- reaction Ti(Cp)* + H* → Ti* + CpH* on Al-terminated γ-TiAl(110): optB88-vdW//rev-vdW-DF2 (remark: the same calculation in rev-vdW-DF2 missed its lab check; only an estimate, as no saddle converged) activation barrier with respect to the separately adsorbed reactants 2.88 eV
- reaction CH₂C* + O* → CHC* + OH* on the Rh(111) surface: optB88-vdW//rev-vdW-DF2 (remark: the same calculation in rev-vdW-DF2 missed its lab check) activation barrier with respect to the separately adsorbed reactants 1.57 eV
- reaction CHCCHCHCHCHO* + O* → CHCCHCCHCHO* + OH* on the Ru(0001) surface: r²SCAN+rVV10//rev-vdW-DF2 (remark: the same calculation in rev-vdW-DF2 missed its lab check) activation barrier with respect to the separately adsorbed reactants 1.64 eV
- the reaction AlH(CH3)2* + TiF4* → AlH(CH3)2F* + TiF3* on Al-terminated Al3Ti(110): RPBE//rev-vdW-DF2 activation barrier with respect to the separately adsorbed reactants 0.85 eV
- the reaction HI* + O* → OH* + I* on Si-terminated tetragonal WSi2(112): r²SCAN+rVV10//rev-vdW-DF2 (remark: the same calculation in rev-vdW-DF2 missed its lab check; the surface itself rearranges) activation barrier with respect to the separately adsorbed reactants 0.01 eV
- reaction 2 NH* → NH2* + N* on Hf/N-terminated HfN(100): RPBE//rev-vdW-DF2 (remark: the program warned about an electronic state; a lower minimum lies just before the saddle) activation barrier with respect to the separately adsorbed reactants 1.11 eV
- the reaction Rh(Me-amd)(CO)2* + H* → Rh(CO)2* + HMe-amd* on Al/Rh-terminated RhAl(110), HMe-amd: N,N'-dimethylacetamidine, Me-amd: N,N'-dimethylacetamidinate: optB88-vdW//rev-vdW-DF2 (remark: the same calculation in rev-vdW-DF2 missed its lab check; the saddle is only one stage's, and another may be higher; DFT didn't follow the whole path) activation barrier with respect to the separately adsorbed reactants 1.18 eV
- reaction MoF6* + H* → MoF5* + HF* on Si-terminated tetragonal MoSi2(112) precovered with 7.3 H per nm², lateral cell area: 1.24 nm²: RPBE//rev-vdW-DF2 (remark: the surface itself rearranges; the layer rearranges into a higher form than its reference, and a lower one may exist; a ligand has nearly left the adsorbed molecule; a lower path, on which other bonds change too, may exist) activation barrier with respect to the separately adsorbed reactants 2.01 eV
- reaction MoF₆* + Si* → MoF₅* + SiF* on the Mo(110) surface: r²SCAN+rVV10//rev-vdW-DF2 (remark: the same calculation in rev-vdW-DF2 missed its lab check; an adsorbed state has a lower form, perhaps behind a barrier; only an estimate, as no saddle converged; further bonds break past the saddle) activation barrier with respect to the separately adsorbed reactants 0.62 eV
- reaction TaF₅* + AlCl₃* → AlCl₃F* + TaF₄* on the Al-terminated Al₃Ta(110) surface: rev-vdW-DF2 (remark: this method missed its lab check) activation barrier with respect to the separately adsorbed reactants 0.28 eV
- Langmuir–Hinshelwood step cyclo[CCCH₂CHCCHCH₂CH](a) + O(a) → cyclo[CCCH₂CHCCCH₂CH](a) + OH(a) over Ir(111): RPBE//rev-vdW-DF2 (remark: a much lower path may exist) activation barrier with respect to the separately adsorbed reactants 1.46 eV
- surface reaction ScCp2Cl(ads) + AlI₃(ads) → ScCp2(ads) + AlClI₃(ads) on Al/Sc-terminated Al₃Sc(111): rev-vdW-DF2 (remark: this method missed its lab check; further bonds break past the saddle) activation barrier with respect to the separately adsorbed reactants 0.78 eV
- reaction CH₃CH(CH₃)NCHCHO* + O* → CH₃CH(CH₃)NCHCO* + OH* on the Ni(111) surface: optB88-vdW//rev-vdW-DF2 (remark: the same calculation in rev-vdW-DF2 missed its lab check) activation barrier with respect to the separately adsorbed reactants 1.25 eV
- conversion of HCl* + O* to OH* + Cl* over δ-Ni₂Si(100) with Ni termination (b the shortest axis, c the longest): optB88-vdW//rev-vdW-DF2 (remark: the same calculation in rev-vdW-DF2 missed its lab check) activation barrier with respect to the separately adsorbed reactants 0.19 eV
- reaction WCl₅* + H* → WCl₄* + HCl* on the W(110) surface: RPBE//rev-vdW-DF2 (remark: the barrier may be far too high, as the path may not begin at the reactant's lowest pose; only an estimate, as no saddle converged) activation barrier with respect to the separately adsorbed reactants 2.26 eV
- the reaction H2* + Cl* → HCl* + H* on Al-terminated θ-CuAl2(001): r²SCAN+rVV10//rev-vdW-DF2 (remark: the same calculation in rev-vdW-DF2 missed its lab check; the top lies below the separated reactants or products) activation barrier with respect to the separately adsorbed reactants 1.33 eV
- the reaction Ti(N(CH3)2)2(NH)* + H* → Ti(N(CH3)2)(NH)* + HN(CH3)2* on N/Ti-terminated TiN(100): r²SCAN+rVV10//rev-vdW-DF2 (remark: the same calculation in rev-vdW-DF2 missed its lab check; the saddle is only one stage's, and another may be higher; DFT didn't follow the whole path) activation barrier with respect to the separately adsorbed reactants 1.66 eV
- surface reaction Si₃H₈* + Cl* → SiH₃SiH₂SiH₂* + HCl* on the Ru/Si-terminated (110) surface of CsCl-type RuSi: rev-vdW-DF2 (remark: this method missed its lab check; an adsorbate has partly split) activation barrier with respect to the separately adsorbed reactants 1.11 eV
- reaction CH₃C(N)NCHO* + O* → CH₃C(N)NCO* + OH* on the Cu(111) surface: RPBE//rev-vdW-DF2 activation barrier with respect to the separately adsorbed reactants 1.55 eV